First-principles data

Within r2SCAN meta-GGA, the carbon interstitial (C_i) in B1 Hf3 N2 [Immm] is found to have an E_bind (single C interstitial) of -2.29 eV, a change in cell volume induced by one extra carbon atom of 7.3 Å^3 and a change in the cell's net magnetic moment due to a single carbon interstitial of 0.00 μ_B. Cu1 Pd6 Zr1 [P4/mmm] was studied in r2SCAN meta-GGA, where its shear modulus equals 54 GPa and its Young's modulus E equals 147 GPa.